{"compound": "scandium hafnium nitride ScHf2N3", "space_group": "No. 164", "method": "r²SCAN", "a-axis lattice constant [Å]": 3.192, "c lattice constant [Å]": 7.822, "mass per unit volume [g/cm3]": 10.68, "average nearest-neighbor distance [Å]": 2.249, "minimum atomic pair distance r_min [Å]": 2.240}
{"compound": "Mn2Fe2Pd3Ni intermetallic", "space_group": "No. 22", "method": "r²SCAN", "mean atomic volume [Å³ per atom]": 13.8}
{"compound": "Ag3PSe4", "space_group": "No. 31", "system": "gold incorporated on the silver sublattice (AuAg) (site 1 of 2), 8.33% Au doping", "method": "HSE06", "remark": "doubtful: this method may have relaxed the cell to another structure than the given one", "theoretical largest energy gap near the Fermi level [eV]": 1.318, "theoretical HOMO-LUMO energy gap ΔE_HL [eV]": 1.318}
{"compound": "Zn4S2SeTe", "space_group": "No. 115", "system": "neutral selenium antisite on the tellurium site (SeTe), 32 atoms per supercell, pure elements as reference", "method": "r²SCAN", "formation enthalpy [eV]": -0.76}
{"compound": "Co4Ni5 intermetallic", "space_group": "No. 139", "system": "(100) facet, slab thickness = 11.0 Å", "method": "HSE06", "remark": "doubtful", "electron work function [eV]": 4.31}
{"compound": "indium gallium nitride In6GaN7", "space_group": "No. 148", "system": "neutral indium vacancy (VIn), 28 atoms per supercell, pure elements as reference", "method": "LDA", "remark": "doubtful: it includes the strain energy of another functional's geometry", "formation enthalpy [eV]": 3.61}
{"compound": "orthorhombic copper germanium selenide", "system": "silicon incorporated on the germanium sublattice (SiGe), 1 out of 5", "method": "r²SCAN", "a-axis lattice constant [Å]": 3.969, "cell length b [Å]": 11.69, "c lattice constant [Å]": 5.537, "avg. dopant–NN distance (4 neighbors) [Å]": 2.333, "lattice volume change on a per-atom basis [%]": -0.728}
{"compound": "ordered Nb3Se0.5S0.5", "space_group": "No. 200", "method": "PBEsol", "mean density of states in a window of roughly ±0.4 eV centred on E_F [states/eV per atom]": 0.554, "alloy formation enthalpy from the Pm-3n parent compounds Nb3S and Nb3Se [meV per atom]": 6.739}
{"compound": "ScPd4Ga2Al intermetallic", "space_group": "No. 166", "method": "PET-OMat-S (machine-learned potential)", "formation energy [eV atom⁻¹]": -0.79}
{"compound": "barium magnesium oxide BaMgO2", "space_group": "No. 62", "system": "(010) facet, slab thickness = 6.9 Å", "method": "HISS", "remark": "doubtful: the cells may differ in a second way, such as a distortion that only some of them made, so their differences needn't come from the stated change", "conduction band minimum below the vacuum level [eV]": 2.15}
{"compound": "MgSc2MnO6", "space_group": "R-3", "system": "(11-20) surface, 10.5 Å film", "method": "r²SCAN", "maximum local spin moment [μ_B]": 2.625}
{"compound": "Mg4Zn4S5Se3", "space_group": "No. 156", "system": "tellurium incorporated on the selenium sublattice (TeSe) (site 3 of 3), 1 out of 9", "method": "mBEEF", "theoretical largest energy gap near the Fermi level [eV]": 2.332, "theoretical HOMO-LUMO energy gap ΔE_HL [eV]": 2.332}
{"compound": "Fr2TaSCl5", "space_group": "No. 107", "system": "neutral francium vacancy (VFr), 36-atom supercell", "method": "PBEsol", "total spin magnetic moment of the cell [μ_B]": 0.990, "maximum local spin moment [μ_B]": 0.107}
{"compound": "2H-YCuO2", "space_group": "P63/mmc", "system": "Lu substituting for Y, 1 in 8", "method": "DSH", "theoretical largest energy gap near the Fermi level [eV]": 4.915, "theoretical HOMO-LUMO energy gap ΔE_HL [eV]": 4.915, "observed": "undoped YCuO2 (phase not stated): optical gap 3.5 eV"}
{"compound": "CaRh2Al2 intermetallic", "space_group": "No. 127", "method": "r²SCAN+rVV10", "remark": "doubtful: it includes the strain energy of another functional's geometry", "formation energy [eV atom⁻¹]": -0.82}
{"compound": "(001) monoclinic germanium dioxide surface", "system": "slab thickness = 7.0 Å", "method": "LDA", "theoretical band gap E_g [eV]": 2.29, "observed": "bulk GeO2 (rutile, P42/mnm): band gap 4.68 eV"}
{"compound": "CaPt2In7", "space_group": "I4/mmm", "method": "r²SCAN", "a-axis lattice constant [Å]": 4.631, "c lattice constant [Å]": 21.60}
{"compound": "cubic tin dioxide", "space_group": "No. 205", "system": "magnesium incorporated on the tin sublattice (MgSn), 1 out of 16", "method": "N12", "total spin magnetic moment of the cell [μ_B]": 2, "maximum local spin moment [μ_B]": 0.191}
{"compound": "ScHfRuNi intermetallic", "space_group": "No. 216", "system": "manganese incorporated on the ruthenium sublattice (MnRu), 1 out of 8", "method": "r²SCAN", "a-axis lattice constant [Å]": 6.361, "avg. dopant–NN distance (8 neighbors) [Å]": 2.722, "lattice volume change on a per-atom basis [%]": -0.589}
{"compound": "palladium iridium telluride PdIrTe3", "space_group": "No. 36", "system": "(010) facet, slab thickness = 10.4 Å", "method": "PET-OMat-S (machine-learned potential)", "E_surf [J m-2]": 0.52}
{"compound": "palladium nickel fluoride PdNiF6", "space_group": "No. 148", "method": "LDA", "maximum local spin moment [μ_B]": 1.541}
{"compound": "iron silicide Fe5Si", "space_group": "No. 65", "method": "N12", "mean density of states in a window of roughly ±0.2 eV centred on E_F [states/eV per atom]": 0.858, "spin polarization near the Fermi level [%]": 21.24, "maximum local spin moment [μ_B]": 2.139}
{"compound": "magnesium zirconium antimonide MgZrSb", "system": "slab model of the (001) surface, ca. 7 Å thick, in the ordered crystal's own setting, outermost Mg sites occupied by Y", "method": "PBEsol", "mean density of states in a window of roughly ±0.2 eV centred on E_F [states/eV per atom]": 0.999}
{"compound": "platinum bismuth telluride Pt2Bi3Te", "space_group": "No. 147", "system": "lead incorporated on the platinum sublattice (PbPt) (next to 6 Bi), 1 out of 12", "method": "r²SCAN", "remark": "doubtful", "substitution energy E_sub [eV]": 1.70}